formula	symmetry	method	theoretical band gap [eV]
Gd2W2O9	P2_1/c	r²SCAN	3.65